First-principles data

[r²SCAN ΔSCF on r²SCAN+rVV10 geometries] bare AlN(10-10), surface Al atom (bonded to 3 N, and to C of the adsorbate; 0.1 Å below the adsorbate-free surface's top heavy atom) beside reacted SiMe4 (split into C3H9Si (on Al and N) and CH3 (on Al)), coverage 1.08 per nm² (remark: its lab check passed, but had no case like this; other products may be lower): core-level Al 2p3/2 binding-energy shift (relative to the substrate's own line) = 0.70 eV, initial-state part of the Al 2p3/2 shift (relative to the substrate's own line) = 0.54 eV, final-state (screening) part of the Al 2p3/2 shift (relative to the substrate's own line) = 0.16 eV
[PBEsol ΔSCF on r²SCAN+rVV10 geometries] fluorinated α-Al2O3(0001), with 15.3 bridging F per nm², surface Al atom (bonded to 2 F and 3 O, and to N of the adsorbate; 0.8 Å below the adsorbate-free surface's top heavy atom; one of 2 alike) beside reacted NH (turned into FHN (with F from the slab, on Al)), coverage 0.73 per nm² (remark: its lab check passed, but had no case like this; other products may be lower): core-level Al 2p3/2 binding-energy shift (relative to the substrate's own line) = -0.15 eV
[RPBE ΔSCF on r²SCAN+rVV10 geometries] bare NiAl(110), surface Al atom (bonded to 6 Ni and 3 Al, and to N of the adsorbate; 0.1 Å above the adsorbate-free surface's top heavy atom) beside intact adsorbed benzotriazole, coverage 1.08 per nm² (remark: its lab check passed, but had no case like this): core-level Al 2p3/2 binding-energy shift (relative to the substrate's own line) = 0.38 eV
[RPBE ΔSCF on r²SCAN+rVV10 geometries] clean RuAl(110) surface, Al atom (bonded to 2 C, and to 2 Ru of the surface) of intact adsorbed AlHMe2, adsorbed at an areal density of 1.00/nm² (remark: not checked against measurements; partly dissociated, with a bond stretched by over 18%; at best metastable, as a reacted form is lower): core-level Al 2p3/2 binding-energy shift (relative to Al bonded to H and 2 C in gaseous AlHMe2, after adding the adsorbate-free surface's work function) = -3.29 eV